Calculated properties

* CO2* → CO* + O* on D0₂₃-ZrAl3(110), Al-terminated: rev-vdW-DF2 r(O···C) of the scissile bond in the transition structure 1.71 Å, abs(ν_imag) at the TS, rigid slab 236 cm^-1, net Bader charge of the adsorbate at the transition state -2.78 e, zero-point energy contribution to the forward activation barrier -0.06 eV